Calculated properties

Crystal	Symmetry	System	Functional	Electron-phonon coupling constant λ	Electrons' mean free path at 300 K [nm]
In₂Ba	Fd3̄m	-	r2SCAN meta-GGA	0.669	5.178
PdCuZn2	Pmmn	-	GGA-PBEsol	0.290	15.64
PtAu3	Pmmm	-	GGA-PBEsol	0.131	35.96
SnRh₃	Pm3̄m	lattice fixed to that of Ni₃Sn	r2SCAN meta-GGA	0.309	10.08